compound & space group & system & theory & remark & result & experiment \\
\hline
(100)-oriented HfTi$_{4}$MoN$_{6}$ surface & C2/m & 9.1 Å thin film & HSE06 hybrid DFT & - & density of states within about 0.2 eV of the Fermi level 0.229 states/eV per atom & - \\
RaPdO$_{3}$ & P6$_{3}$mc & point defect Co$_{\mathrm{Pd}}$, 1 in every 6 substituted & DFT (PBEsol) & doubtful & calculated widest gap near the Fermi level 1.107 eV & - \\
MnFe$_{2}$Ga$_{3}$ & Cmmm & point defect Ru$_{\mathrm{Fe}}$, 1 in every 12 substituted & DFT (PBEsol) & - & substitution energy 0.15 eV & - \\
(001)-oriented scheelite LuPO$_{4}$ surface & - & 5.5 Å thin film & DFT (PBEsol) & - & calculated smallest direct gap 4.753 eV & bulk LuPO4 (I41/amd): band gap 8.27 eV (approximate) \\
BaCaSbBr & R-3m & neutral Ca vacancy, 32-atom cell & r2SCAN meta-GGA & - & net spin moment of the cell 2 μB; largest spin moment on one atom 0.313 μB & - \\
CrNbCN & P4/mmm & point defect H$_{\mathrm{N}}$, 1 in every 8 substituted & HSE06 hybrid DFT & - & density of states within about 0.4 eV of the Fermi level 0.251 states/eV per atom; net spin moment of the cell 0.001 μB; largest spin moment on one atom 2.928 μB & - \\
infinite-layer SrCuO2 & P4/mmm & Sc substituting for Sr, 1 in 8 & r2SCAN meta-GGA & - & substitution energy -1.62 eV & - \\
(110)-oriented Ti$_{3}$Te$_{4}$ surface & C2/m & 7.1 Å thin film & r2SCAN meta-GGA & - & electron affinity 4.59 eV & - \\
La2BiS & R-3m & - & TASK & - & density of states within about 0.4 eV of the Fermi level 0.412 states/eV per atom & - \\
ZrSn$_{2}$O$_{6}$ & P$\bar{3}$1m & neutral point defect V$_{\mathrm{Sn}}$, supercell size: 27 atoms & TASK & - & net spin moment of the cell 4 μB; largest spin moment on one atom 0.476 μB & - \\
(001)-oriented Ta$_{3}$Au$_{2}$ surface & I4/mmm & 15.2 Å thin film & r2SCAN meta-GGA & - & surface energy 1.79 J/m2 & - \\
Ag$_{2}$GeS$_{2}$Te & Imm2 & - & SevenNet-0 (machine-learned potential) & - & formation energy -0.20 eV/atom & - \\
(001)-oriented HfRhAs surface & Pnma & 11.3 Å thin film & r2SCAN+SOC & - & work function 4.00 eV & - \\
CuPtSb & Cmce & - & DFT (PBEsol) & - & bulk modulus 145 GPa & - \\
Hf3TiS4Se4 & Pm & sheet, 1 layer & r2SCAN+D3(BJ) & - & electron affinity 5.41 eV & - \\
CaAuBi2 & P4/nmm & - & DFT-LDA & - & density of states within about 0.2 eV of the Fermi level 0.528 states/eV per atom & - \\
(100)-oriented AgInS$_{2}$ surface & Pna2$_{1}$ & 10.5 Å thin film & HSE06 hybrid DFT & - & surface energy 0.40 J/m2 & - \\
(100)-oriented Mg$_{3}$S$_{2}$Se surface & Immm & 3.7 Å thin film & HSE06 hybrid DFT & - & calculated band gap 3.02 eV & - \\
MgLa2YO & P4/mmm & neutral La-on-Mg antisite, 40-atom cell, from the pure elements & DFT (PBEsol) & - & formation energy 0.60 eV & - \\
(11$\bar{2}$0)-oriented TiV$_{2}$C$_{2}$ surface & R$\bar{3}$m & 5.9 Å thin film & HSE06 hybrid DFT & - & density of states within about 0.2 eV of the Fermi level 0.320 states/eV per atom & - \\
ordered Hg$_{0.125}$Zn$_{0.875}$S$_{0.875}$Te$_{0.125}$ & Pm & - & MACE-MPA-0 (machine-learned potential) & - & bulk modulus 61 GPa & - \\
GdTaO$_{4}$ & P2/c & point defect Bi$_{\mathrm{Ta}}$, 1 in every 4 substituted & PBEsol+SOC & doubtful & net spin moment of the cell 27.82 μB; largest spin moment on one atom 6.742 μB; largest orbital moment on one atom, in size 0.015 μB & - \\
Ca$_{2}$Cu$_{3}$ & - & (10$\bar{1}$0) surface slab, ≈11 Å thick, Ca → Li substitution at the outermost Ca sites & HISS & - & work function 3.44 eV & - \\
(100)-oriented ordered In$_{0.2}$Ga$_{0.8}$P surface & I$\bar{4}$m2 & 7.8 Å thin film & HSE06 hybrid DFT & - & ionization energy 5.71 eV & - \\
(110)-oriented chalcopyrite CdSnSb$_{2}$ surface & - & 4.6 Å thin film & SCAN+rVV10 & - & ionization energy 5.05 eV & - \\
RuPdO4 & Cmmm & (010) surface, 9.5 Å film & r2SCAN meta-GGA & - & density of states within about 0.2 eV of the Fermi level 0.947 states/eV per atom & - \\
CuTeSeCl & P2$_{1}$/c & two-dimensional crystal, 2 monolayers & r2SCAN+D3(BJ) & - & calculated band gap 1.00 eV & - \\
AcHO2 & P21 & (100) surface, 17.0 Å film & r2SCAN meta-GGA & - & calculated band gap 3.62 eV & - \\
ordered ScCo$_{2}$Mg$_{0.5}$Zn$_{0.5}$ & Amm2 & - & BEEF-vdW & - & volume 14.0 Å³/atom & - \\
Ga3NPAs & Imm2 & (010) surface, 5.5 Å film & AM05 & - & ionization energy 4.62 eV & - \\
Ca$_{2}$Pd$_{3}$Sn$_{2}$ & R3m & neutral point defect V$_{\mathrm{Sn}}$ (11-fold site), supercell size: 28 atoms & MS-PBEl & - & density of states within about 0.4 eV of the Fermi level 0.461 states/eV per atom & - \\
RuPt$_{4}$Al$_{2}$ & I4mm & - & HISS & - & calculated band gap 0.00 eV & - \\